First-principles data

| crystal | space group | case | functional | result |
|---|---|---|---|---|
| Co2CrGe Heusler alloy (110) surface | - | thickness t = 4.0 Å | DFT-HSE06 | density of states N(E) averaged over approximately EF ± 0.2 eV 0.221 states/eV per atom; spin polarization near the Fermi level 25.20 %; maximum local spin moment 3.128 μ_B |
| Zr2Al3 intermetallic | - | (110) film, film thickness ~9 Å, {210}-oriented with respect to the parent cubic axes, Sn in place of the outermost Al | DFT (LDA) | density of states N(E) averaged over approximately EF ± 0.2 eV 0.780 states/eV per atom |
| SrAuBi2 intermetallic | P4/nmm | (100) face, thickness t = 4.7 Å | vdW-DF3-opt1 | density of states N(E) averaged over approximately EF ± 0.2 eV 0.422 states/eV per atom |
| Au3In2Bi2 intermetallic | C2/m | (001) face, thickness t = 11.5 Å | optB88-vdW | density of states N(E) averaged over approximately EF ± 0.2 eV 0.341 states/eV per atom |
| MoPt2 intermetallic | Immm | - | r2SCAN+rVV10 | density of states N(E) averaged over approximately EF ± 0.2 eV 0.603 states/eV per atom; average electron speed at the Fermi level 5.383 10⁵ m/s |
| MoPd2Au2 intermetallic | P-3m1 | (10-10) face, thickness t = 7.2 Å | DFT-r2SCAN | density of states N(E) averaged over approximately EF ± 0.2 eV 0.716 states/eV per atom |
| RhPdO2 | R-3m | - | rev-vdW-DF2 | density of states N(E) averaged over approximately EF ± 0.2 eV 0.172 states/eV per atom; average electron speed at the Fermi level 5.122 10⁵ m/s |
| Fe7GaAl4 intermetallic | P-3m1 | (10-10) face, thickness t = 10.5 Å | DFT (LDA) | density of states N(E) averaged over approximately EF ± 0.2 eV 0.886 states/eV per atom; spin polarization near the Fermi level -45.13 %; maximum local spin moment 2.470 μ_B |